Computed values

## Heusler Ru2MnSi (Fm-3m)
DFT-PBE results
formation energy: -0.45 eV per atom